DFT results

formula & symmetry & system & theory & result \\
\hline
monoclinic K$_{2}$V$_{9}$O$_{19}$ & C2/m & - & PBE+U & volume per atom 12.2 Å^3/atom \\
InS & - & sheet, -0.5% biaxial strain in its plane & PW91 & electron band mass 0.42 m_0 \\